We ran HSE06-D3(BJ)//r²SCAN+rVV10 on the etch step (*Si)SiF3 + HF(g) + NH3(g) → *SiH + NH3(g) + SiF4(g) (HF breaking the last Si-Si back bond, with NH3 as the proton's relay; once the site has reacted with 2 HF) on Si(110), with one H on each top Si atom (1.25 nm² cell) (remark: r2SCAN+rVV10 missed its lab check on barriers) and found that its activation barrier (from an intermediate) is 0.36 eV, its barrier height relative to the separated reactants is -0.31 eV and its overall energy barrier (largest increase from any state to a subsequent one, including desorption) is 0.59 eV. When an O atom (bonded to 4 Zn; 2.68 Å from the defect) at interstitial H (charge +1; as a hydroxyl; nearest metals Zn at 2.4 Å, Zn at 2.5 Å, Zn at 2.7 Å, Ga at 3.1 Å and Ga at 3.1 Å) in a-InGaZnO (In:Ga:Zn = 1:2:1) is calculated with LAK on r²SCAN geometries (remark: such values missed their lab check; a learned potential made the glass), the nuclear quadrupole coupling constant C_Q of ¹⁷O is 2.45 MHz. We ran harmonic transition-state theory on RPBE//rev-vdW-DF2 on the reaction CHCHCH* → C2H2* + CH* on Cu(111) and found that its log10 of the forward rate constant in s⁻¹ at 200 °C is -4.2, its log10 of the forward rate constant in s⁻¹ at 300 °C is -1.2, its log10 of the forward rate constant in s⁻¹ at 400 °C is 0.9 and its base-10 logarithm of the per-site reverse rate constant in s⁻¹ at 300 °C and unit coverages is 6.8. We ran ωB97M-V/C-PCM//B3LYP-D4 on the process PH(O)(OCH2CH3)2 + H2O → CH3CH2OH + PH(O)(OH)(OCH2CH3) in the aqueous phase (undissociated solutes at 1 mol L⁻¹ in pure water, no explicit solvent molecules) (remark: checked against only a few measurements) and found that its Gibbs free energy of reaction at 25 °C is -5.0 kJ/mol. We ran transition-state theory on optB88-vdW//r²SCAN+rVV10 on the reaction AlMe3 → AlMe2* + Me* (AlMe3 = trimethylaluminium) on a-HfO2 with an OH site density of 6.7 sites/nm² (1.19 nm² supercell, gas pressure 10 Pa) (remark: r2SCAN+rVV10 missed its lab check on sticking probabilities; one patch of a glass that a learned potential made; the product can fall back, so it assumes a further step that takes 1 s; with estimated vibrations) and found that its log10(net TOF / s⁻¹) at 150 °C, without competing reactions is 0.4, its log10(net TOF / s⁻¹) at 250 °C, without competing reactions is -0.4, its log10(net TOF / s⁻¹) at 350 °C, without competing reactions is -2.7 and its log10(net TOF / s⁻¹) at 450 °C, without competing reactions is -4.4. When the gas-phase dissociation BH2Br → BH2 + Br is calculated with r²SCAN-D4//ωB97X-D3(BJ) (remark: not checked against measurements), the BDE at 0 K is 4.50 eV. When gaseous Mo(CO)5(PH3) (name: pentacarbonyl(phosphine)molybdenum) is calculated with ωB97M-V//ωB97X-D3(BJ) (remark: the ion is at best metastable), the carbon 2p content of the orbital containing the added electron in the relaxed negative ion is 49 %, the oxygen 2p content of the orbital containing the added electron in the relaxed negative ion is 19 %, the phosphorus 3s content of the orbital containing the added electron in the relaxed negative ion is 8 %, the molybdenum 4d content of the orbital containing the added electron in the relaxed negative ion is 4 %, the hydrogen 1s content of the orbital containing the added electron in the relaxed negative ion is 4 % and the residual weight of the relaxed anion's extra-electron orbital after projecting out the occupied free-atom shells is 11 %. When BO on the Al/Ni-terminated (110) surface of NiAl is calculated with rev-vdW-DF2, the sum of net atomic Bader charges over the adsorbate is -0.82 e, the Δφ on adsorption at 0.94 nm² per adsorbate is 0.18 eV and the wavenumber of the stiffest harmonic adsorbate mode is 1393 cm-1. We ran rev-vdW-DF2//r²SCAN+rVV10 on the reaction O-H* + MoO2Br2 → O-MoO2Br* + HBr at a full inhibitor layer of aniline (bound by aniline + OH* → C6H6N* + H2O; 4.5 per nm²) on amorphous Al2O3 with 7.2 OH per nm² (1.11 nm² cell) (remark: not checked against measurements; one patch of a glass that a learned potential made; the slab has a lower form; the top may be a constrained point on the way into the layer) and found that its TS energy relative to separated reactants is 1.50 eV and its increase in TS energy caused by the inhibitor, relative to the uninhibited surface, each at its best site is 2.26 eV. We ran r²SCAN+rVV10 on the reaction Si-O + CH3OH → Si-OCH3 + H-O of one molecule with one Si-O bond in amorphous carbon-doped silicon oxide (SiCOH) with a methyl/Si molar ratio of two thirds (represented by Si27C18O45H54) (lowest obtained in a survey of bonds of the same type) (remark: this method missed its lab check on reaction energies; the glass is a bond-switching model) and found that its reaction energy ΔE referenced to the isolated molecule and the bare glass, negative if favorable is -0.57 eV. When the electron-induced dipolar dissociation of gaseous CHF2CF2CHF2 into F⁻ and CHF2CFCHF2⁺ (parent molecule: 1,1,2,2,3,3-hexafluoropropane) is calculated with PBE0-D3(BJ)//ωB97X-D3(BJ) (remark: not checked against measurements), the 0 K thermochemical limit for the reaction is 11.05 eV. We ran r²SCAN+rVV10 on Mo(110) + 7.2 S/nm² (adsorbed on the bare surface) (0.84 nm² supercell) and found that its mean atoms-in-molecules (AIM) charge by Bader partitioning for added S with Mo coordination number 3 is -0.78 e and its d_S-Mo (avg.), added S bound to 3 Mo is 2.416 Å. We ran optB88-vdW//rev-vdW-DF2 on the H-transfer step from adsorbed Ru(C2H5) to the Ru(10-15) surface, Ru(C2H5)* → Ru(C2H4)* + H* (remark: the same calculation in rev-vdW-DF2 missed its lab check; the barrier may be too low, as DFT didn't follow the whole path) and found that its E_TS − E_IS, with the adsorbed reactant as initial state is 0.19 eV. We ran r²SCAN on an unsupported (10-10) film with a thickness of 1.77 nm, made of WC in P-6m2 (14 atomic layers, unlike faces with the top one C-terminated, in a competing spin state with moments of up to 0.2 μB that sum to 0.1 μB) (remark: magnetic here, unlike the bulk, perhaps spuriously; functionals differ widely on its moments) and found that its total energy per 14-atom cell referenced to the spin configuration whose moments reach 0.2 μB and add up to 0.18 μB is -0.001 eV. When the etch step (*O)3Si(CH3) + HF(g) + NH3(g) → (*O)2SiF(CH3) + *OH + NH3(g) (HF breaking the Si-O back bond, with NH3 as the proton's relay) on amorphous SiO2 with a surface Si-CH3 density of 4.1 nm⁻² (initial d(Si-O) = 1.62, 1.64, 1.67 Å and d(Si-C) = 1.85 Å at the reacting Si, 1.62 Å bond broken, cell area 1.45 nm²) is calculated with r²SCAN+rVV10 (remark: not checked against measurements; may include the release of crowding strain; one patch of a glass that a learned potential made; one site of one small amorphous model), the ΔE_rxn with reactants and products at infinite separation is -0.21 eV and the reaction energy from separated reactants to adsorbed products is -0.76 eV. When an O vacancy (charge +1) in amorphous Ga-Zn oxide (Ga:Zn = 5:1) is calculated with HSE06 on r²SCAN geometries (remark: not checked against measurements; a learned potential made the glass; such forms are almost never the stable ones; some sites may ionize in a larger cell; some sites aren't minima in HSE06), the rms width of the whole ESR spectrum from In, Ga and H hyperfine splittings (mean of 29 sites) is 98.9 mT, the σ of the entire EPR pattern (In, Ga and H hfs), min of 29 sites is 41.7 mT, the rms width of the whole ESR spectrum from In, Ga and H hyperfine splittings (largest of 29 sites) is 176.2 mT and the 1σ spread over 29 sites in the rms width of the full EPR spectrum due to In, Ga and H hyperfine splittings is 37.1 mT. When a wurtzite AlN (10-10) slab model (space group P63mc, 6 cation layers, no substrate) ((2×1) cell, 2 NH3(ads)/31 Å² on each side) is calculated with r²SCAN+rVV10 (remark: not checked against measurements; sensitive to the arrangement of H; the k-mesh can miss a band edge), the average ionization potential of the two surfaces is 5.28 eV, the EA (average of both surfaces) is 1.12 eV and the computed E_g (counting any surface states) is 4.2 eV. We ran B3LYP-D4/C-PCM on the second intermediate in the aqueous oxidation of the Si-Si bond of SiH2(OH)-SiH(SiH3)2 (a cluster model of silicon) by peracetic acid (3 further explicit waters, etchant at 1 mol/L, multistep oxidation; at this point: adduct) and found that its Si–Si distance to the leaving group is 2.358 Å. We ran HSE06 on r²SCAN geometries on an O atom (bonded to 1 In, 1 Ga and 2 Zn; 3.01 Å from the defect) at an O vacancy holding one H (charge +1; as H on metal; the missing O was bonded to 1 In, 1 Ga and 1 Zn; nearest metals In at 1.9 Å, Ga at 2.3 Å, Zn at 2.4 Å, In at 2.8 Å and In at 3.4 Å) in amorphous form of InGaZnO4 (remark: such values missed their lab check; a learned potential made the glass) and found that its nuclear quadrupole coupling constant C_Q of ¹⁷O is -1.69 MHz. We ran rev-vdW-DF2 on CH3OH on δ-Ni2Si(100), Ni-terminated, in the b < a < c axis setting (remark: this method missed its lab check on binding energies) and found that its adsorption free energy in the harmonic approximation at 200 °C and 10 Pa is 0.35 eV, its adsorption free energy in the harmonic approximation at 300 °C and 10 Pa is 0.58 eV and its adsorption free energy in the harmonic approximation at 400 °C and 10 Pa is 0.81 eV. When NaPd3O4 in Pm-3n (geometry optimized at the r²SCAN level) is calculated with HSE, the ρ₀λ product (constant mean free path approximation) is 22.3 ×10⁻¹⁶ Ω m². When the He–Mg pair (neutral atoms, isolated) (lowest-lying state found, measured from the free-atom dissociation limit) is calculated with scalar-relativistic ωB97M-V (remark: not checked against measurements), the interatomic potential at 0.05 Å is 5044.0 eV, the interatomic potential at 0.07 Å is 3250.6 eV, the interatomic potential at 0.1 Å is 1968.0 eV, the interatomic potential at 0.125 Å is 1397.0 eV, the interatomic potential at 0.15 Å is 1032.9 eV and the interatomic potential at 0.2 Å is 613.3 eV. When the surface reaction SiH3CH3_ads → CH3_ads + SiH3_ads on NbSi2(10-12), Si termination is calculated with harmonic transition-state theory on optB88-vdW//rev-vdW-DF2 (remark: the same calculation in rev-vdW-DF2 missed its lab check on barriers), the log10 of the forward rate constant in s⁻¹ at 200 °C is -0.8, the log10 of the forward rate constant in s⁻¹ at 300 °C is 1.5, the log10 of the forward rate constant in s⁻¹ at 400 °C is 3.2, the base-10 logarithm of the per-site reverse rate constant in s⁻¹ at 300 °C and unit coverages is -2.2 and the log10 of the reactive uptake coefficient per gas-surface collision at T = 300 °C is -9.1. When adsorbed H2O on clean TiN(100) (molecular adsorbate, areal density 0.86 nm⁻²) is calculated with RPA@PBEsol//r²SCAN+rVV10 (remark: not checked against measurements), the adsorption energy E_ads (negative = exothermic) is -0.54 eV.